monoclinic Pd2 Sc3 Y2 (#12) by r2SCAN → net magnetization 0.3 Bohr magnetons per atom
tetragonal As2 Hf1 Ti3 (#107) by r2SCAN → N(E$_F$) with SOC 0.50 per eV per atom
monoclinic Ca1 Ce2 Rb2 Se6 (#12) by r²SCAN+rVV10 shifted to the HSE06 gap → long-wavelength index of refraction 2.34, high-frequency dielectric constant 5.48, optical constant n at 589 nm 2.82, birefringence Δn at long wavelengths 0.260, birefringence at a wavelength of 589 nm 0.633, threshold energy for direct absorption of 1 per micrometer 2.19 eV
Tl2Ca(CO3)2 (R-3m) by r²SCAN+rVV10 → electric field gradient (EFG) V$_{zz}$ at carbon nuclei 3.00 ×10²¹ V/m², asymmetry parameter η of the C EFG tensor 0.00, electric field gradient (EFG) V$_{zz}$ at oxygen nuclei 11.8 ×10²¹ V/m², asymmetry parameter η of the O EFG tensor 0.92, absolute value of the nuclear quadrupole coupling constant of oxygen 7.30 MHz, frequency of the uppermost O NQR line 1.95 MHz
ZrCr2 (I41/amd) by r2SCAN → bulk modulus K 82 GPa; vs experiment: ZrCr2 (C15, Fd-3m): bulk modulus = 162 GPa
orthorhombic Al1 Au1 Ti1 Zn1 (#47) by r2SCAN → R at λ = 450 nm 41 %, R at λ = 550 nm 48 %, R at λ = 633 nm 52 %, R at λ = 650 nm 53 %
hexagonal Al3 Ge2 Pd1 Zr3 (#189) by r2SCAN → avg. Im ε$_{inter}$ for λ from 800 to 2500 nm 32
Y2Cu4SnGe3 (P-4m2) by r2SCAN → product of resistivity and electron mean free path along the least favourable axis 26.4 ×10⁻¹⁶ Ω m²
triclinic C$_{16}$H$_{15}$N$_3$S$_2$ (#2) by r²SCAN+rVV10 shifted to the HSE06 gap → calculated blueshift of the absorption onset from the bandgap 0.03 eV, threshold energy for direct absorption of 10 per micrometer 2.75 eV, α$_{dir}$(589 nm) 0.00 per μm, maximum theoretical PV efficiency for a 0.5-micrometer-thick absorber (direct absorption only) 7.9 %
Pt3Cu2Au (P-3m1) by r2SCAN → plasma energy 6.85 eV, v$_F$,rms 7.86 ×10⁵ m/s, electrical resistivity times electron MFP 8.40 ×10⁻¹⁶ Ω m², plasma frequency along the direction where it is lowest 5.08 eV, largest principal value of ω$_p$ 7.58 eV, product of resistivity and electron mean free path along the most favourable axis 6.89 ×10⁻¹⁶ Ω m²
La3Ru2Au (P4/mmm) by r2SCAN → L* (CIELAB colour) 79, colour parameter a* -1, yellowness (b*) -1, chroma C* 1
ScMg2Au (Cmcm) by r2SCAN → volume 21 Å³/atom
triclinic Br6 I1 K2 Na1 (#2) by HSE06 → calculated electronic band gap 2.4 eV
TlTi2Cl6 (C2/m) by r²SCAN+U+rVV10 → formation energy from the elements -1.7 eV per atom
orthorhombic Mg2 Ni1 O4 (#74) by r²SCAN+U → m$_e$* along a 0.83 mₑ, m$_e$* along b 1.1 mₑ, electron effective mass along c 1.7 mₑ
triclinic C$_{18}$H$_{22}$N$_4$O$_4$ (#2) by r²SCAN+rVV10 → per-atom electron population of the occupied C(2p) states 2.8, centre of gravity of the occupied C 2p states with respect to the top of the valence band -4.46 eV, per-atom electron population of the occupied H(1s) states 0.7, centre of gravity of the occupied H 1s states with respect to the top of the valence band -4.88 eV, per-atom electron population of the occupied O(2p) states 4.7, centre of gravity of the occupied O 2p states with respect to the top of the valence band -3.10 eV